Q: What does PBEsol ΔSCF on r²SCAN geometries give for H in an interstitial position in cassiterite (SnO₂) (charge +1, atom: Sn with 6 O at 2.02 to 2.21 Å, 2.6 Å from the defect) (remark: such values missed their lab check, which had only other elements)?
A: The Sn 3d BE shift vs. pristine crystal is 0.58 eV.

Q: What does r²SCAN+rVV10 give for a neutral As atom on Si's site in hydrogen-terminated Si(110) surface (1.25 nm² surface cell)?
A: The mean As–host bond length ⟨d⟩ at a site in the outermost atomic layer is 2.41 Å, the mean distance from As in the second atomic layer to its bonded host neighbours is 2.42 Å, the average As–host bond length for As in the third atomic layer is 2.43 Å, the mean length of the As atom's bonds to the host (in the fourth atomic layer) is 2.43 Å, the mean distance from arsenic in the sixth atomic layer to its bonded host neighbours is 2.43 Å and the mean length of the As atom's bonds to the host (in the top atomic layer, without that site's H) is 2.39 Å.

Q: What does HISS + one-dimensional multiphonon theory with HSE06 coupling give for a substitutional Se impurity at the O site in alpha-quartz SiO₂ (P3₂21, trigonal) (spin state with total moment 1 μB for defect charge +1 and 0 μB for defect charge 0) (remark: such values missed their lab check badly, and real capture can be far faster)?
A: The hole capture cross section by direct multiphonon emission at 300 K for the defect in charge state 0 is 3.3e-21 cm².

Task: estimate the r²SCAN+rVV10//rev-vdW-DF2 result for CH₃CH(ads) → CH₂CH(ads) + H(ads) on the Ru(10-11) surface (remark: the same calculation in rev-vdW-DF2 missed its lab check).
Answer: transition-state energy relative to the adsorbed reactant 0.32 eV